Crystal	Symmetry	Functional	Remark	Formation energy [eV per atom]
Ru3 Ti4 W1	P4/mmm, No. 123	PBEsol	-	-0.56
La4 S1 Sb1 Se2	Imma, No. 74	r2SCAN	-	-2.10
H2 Hf1 Te1	R3m, No. 160	MS0	-	-0.58
La1 Pd1 Zn1	Pnma, No. 62	SOGGA	doubtful: it includes the strain energy of another functional's geometry	-0.63
Bi4 Sb2 Se1 Te8	Cm, No. 8	r²SCAN+D3(BJ)	-	-0.23
Cu4 In4 La3	I-43m, No. 217	PET-OMat-S (machine-learned potential)	-	-0.29
GdP	Fm-3m	PBEsol	-	-1.64
Au4 Ta1	I4/mmm, No. 139	HSE06	doubtful: it includes the strain energy of another functional's geometry	-0.04